At the DFT-r2SCAN level, the lanthanum titanium iridium silicide La2TiIr4Si3 (No. 115) shows a blueshift of the highest-frequency Raman-active mode under 1% linear compression of 22.8 1/cm.
According to DFT-r2SCAN, TiGe (Pnma) has a blueshift of the highest-frequency Raman-active mode under 1% linear compression of 17.4 1/cm.